- tetragonal Ba4H4ICl3 (No. 99): HSE06 calculated band gap 4.1 eV
- tetragonal MgZrPd2Bi2 (No. 122): HSE06 calculated band gap 0.0 eV
- monoclinic La6P2Se3S (No. 12): HSE06 calculated band gap 0.0 eV
- monoclinic CsRbRuO4 (No. 11): r2SCAN calculated band gap 1.4 eV
- RbCuZrTeS2 (Cmcm): HSE06 calculated band gap 0.4 eV
- monoclinic Ba2CaAl2Sb4 (No. 12): HSE06 calculated band gap 0.3 eV
- tetragonal MgCdSe2 (No. 115): HSE06 calculated band gap 2.5 eV
- triclinic C14H14N2O4 (No. 2): HSE06 calculated band gap 4.3 eV
- cubic CaMn3Sn4O12 (No. 204): HSE06 calculated band gap 1.8 eV
- rhombohedral Ti2Te3 (No. 167): HSE06 calculated band gap 0.0 eV
- monoclinic TlTi2Br6 (No. 12): HSE06 calculated band gap 0.8 eV
- monoclinic LiCaAlN2 (No. 14): HSE06 calculated band gap 4.0 eV
- rhombohedral GaC3NH12 (No. 160): r2SCAN+rVV10 calculated band gap 6.0 eV
- monoclinic K2LiAsO4 (No. 12): HSE06 calculated band gap 5.9 eV
- C18H18N6O12 (P-1): r2SCAN+rVV10 calculated band gap 2.4 eV
- orthorhombic AgNiF3 (No. 63): HSE06 calculated band gap 3.7 eV